{"formula": "amorphous Al2O3 with 7.2 OH per nm²", "case": "reaction O-H* + Si(nPr)Cl3 → O-Si(nPr)Cl2* + HCl (Si(nPr)Cl3 = trichloro(propyl)silane), 1.11 nm² cell", "xc": "r2SCAN+rVV10", "remark": "one patch of a glass that a learned potential made; other bonds change too; the slab has a lower form", "Bader partial charge on the reacting O atom in the transition-state structure [e]": -1.57, "Bader partial charge on the reacting H atom in the transition-state structure [e]": 0.61, "Bader partial charge on the reacting Si atom in the transition-state structure [e]": 2.99, "Bader partial charge on the reacting Cl atom in the transition-state structure [e]": -0.72}
{"formula": "ferroelectric LiNbO3", "case": "Ti interstitial defect (Ti(i))", "xc": "r2SCAN meta-GGA", "remark": "the guest may have taken a host atom's site; this charge state isn't settled", "nearest-neighbour distance d_NN of Ti (neighbour: O), charge +4 [Å]": 1.89}